First-principles data

TASK on r²SCAN geometries run on titanium-doped R3m InGaZnO4 with a dopant concentration of 3.1×10²¹ cm⁻³ (25% of the zinc sites), Ga and Zn ordered into separate layers, periodic impurities in the neutral charge state, lattice vectors from r2SCAN before doping, SOC off (remark: not checked against measurements; dopant states pin the Fermi level, so the carrier count is an estimate) finished: CBM energy of the doped crystal relative to the pristine CBM, after alignment at the host cores = -0.036 eV, remaining spectral weight at the bottom of the conduction band = 97 %, Ti character of the CBM = 1.0 %, Ec(minority spin) − Ec(majority spin) = 0.082 eV
TASK on r²SCAN geometries run on 3C-SiC (space group F-43m) with 1.56% of the C atoms replaced by Ge (7.6×10²⁰ cm⁻³), periodically doped with neutral impurities, r2SCAN cell parameters from before doping, excluding SOC (remark: not checked against measurements) finished: CBM energy of the doped crystal relative to the pristine CBM, after alignment at the host cores = -0.016 eV, remaining spectral weight at the bottom of the conduction band = 99 %, Ge character of the CBM = 1.3 %
LAK on r²SCAN geometries run on F-43m 3C-SiC with Bi impurities filling 3.7% of the C sites (N_Bi = 1.8×10²¹ cm⁻³), periodically doped with neutral impurities, r2SCAN cell parameters from before doping, excluding SOC (remark: not checked against measurements) finished: CBM energy of the doped crystal relative to the pristine CBM, after alignment at the host cores = -0.336 eV, remaining spectral weight at the bottom of the conduction band = 89 %, Bi character of the CBM = 4.7 %
HSE06 on r²SCAN+rVV10 geometries run on 2H-MoTe2:P (P63/mmc, 6.25% Te-site substitution, [P] = 1.6×10²¹ cm⁻³), non-SOC calculation, bulk layered phase, ordered array of charge-neutral dopants, undoped lattice constants from r2SCAN+rVV10 (remark: not checked against measurements; its carriers are neither clearly free nor bound) finished: CBM energy of the doped crystal relative to the pristine CBM, after alignment at the host cores = 0.100 eV, remaining spectral weight at the bottom of the conduction band = 91 %, P character of the CBM = 0.9 %
HSE06 on r²SCAN geometries run on selenium-doped R3m InGaZnO4 with a dopant concentration of 1.4×10²¹ cm⁻³ (2.78% of the oxygen sites), crystal with Ga and Zn in separate layers, periodic array of neutral dopants, site beside 1 Ga and 3 Zn, at the undoped r2SCAN lattice, site symmetry m, no spin-orbit coupling (remark: not checked against measurements; another form is close in energy, and other methods may prefer it) finished: CBM energy of the doped crystal relative to the pristine CBM, after alignment at the host cores = 0.071 eV, remaining spectral weight at the bottom of the conduction band = 97 %, Se character of the CBM = 1.4 %
TASK on r²SCAN geometries run on silicon-doped R3m InGaZnO4 with a dopant concentration of 3.1×10²¹ cm⁻³ (25% of the zinc sites), Ga and Zn ordered into separate layers, periodic impurities in the neutral charge state, lattice vectors from r2SCAN before doping, SOC off (remark: not checked against measurements) finished: CBM energy of the doped crystal relative to the pristine CBM, after alignment at the host cores = -0.419 eV, remaining spectral weight at the bottom of the conduction band = 95 %, Si character of the CBM = 1.5 %
LAK on r²SCAN geometries run on monoclinic β polymorph of Ga2O3 (C2/m) with Ga-site Ce doping (site fraction 8.33%, dopant density 3.2×10²¹/cm³), r2SCAN cell dimensions of the dopant-free crystal, periodic neutral dopants on 6-coordinate sites with O ligands, spin-orbit effects excluded (remark: not checked against measurements; dopant states pin the Fermi level, so the carrier count is an estimate) finished: CBM energy of the doped crystal relative to the pristine CBM, after alignment at the host cores = 0.306 eV, remaining spectral weight at the bottom of the conduction band = 79 %, Ce character of the CBM = 2.7 %, Ec(minority spin) − Ec(majority spin) = 0.019 eV
r²SCAN run on 3C-SiC (F-43m) with In on 1.56% of the Si sites (7.6×10²⁰ cm⁻³), periodic array of neutral dopants, at the undoped r2SCAN lattice, no spin-orbit coupling (remark: not checked against measurements; its carriers are neither clearly free nor bound) finished: CBM energy of the doped crystal relative to the pristine CBM, after alignment at the host cores = 0.054 eV, remaining spectral weight at the bottom of the conduction band = 98 %, In character of the CBM = 1.5 %, Ec(minority spin) − Ec(majority spin) = 0.003 eV